{"formula": "tetragonal In (101)/cubic ZnSe (110)", "xc": "r2SCAN+rVV10", "minimum interfacial distance [Å]": 2.66, "interfacial dipole [eV]": -0.812}